Simulation summary

With RPA, on RPBE's structures, we obtain for the ZrTi2Ga4 (101) surface [I4/mmm] (sites: 1) an adsorption energy of F in the RPA of -1.52 eV.

With the study of adsorption in the RPA (on RPBE's orbitals and r2SCAN's structures), we obtain for the CaO (100) surface (sites: 1) an adsorption energy of F in the RPA of 1.16 eV.

Calculations on the Sr3Ga2O6 (001) surface [I4/mmm] (sites: 1) with the study of adsorption in the RPA (on RPBE's orbitals and r2SCAN's structures) yield an adsorption energy of F in the RPA of 1.53 eV.

Calculations on the Ta3SiC (001) surface [Cmcm] (sites: 1) with RPA, on RPBE's structures yield an adsorption energy of F in the RPA of -1.94 eV.

Calculations on the rock salt NbC (100) surface (sites: 1) with RPA, on RPBE's structures yield an adsorption energy of F in the RPA of -1.01 eV.

With RPA, on RPBE's structures, we obtain for the Ti6Ni16Si7 (111) surface [Fm-3m] (sites: 1) an adsorption energy of F in the RPA of -2.70 eV.

With RPA, on RPBE's structures, we obtain for the full-Heusler Co2MnGa (110) surface (sites: 1) an adsorption energy of F in the RPA of -1.08 eV.

With RPA, on RPBE's structures, we obtain for the Hf2GaSb3 (001) surface [P-4m2] (sites: 1) an adsorption energy of F in the RPA of -0.55 eV.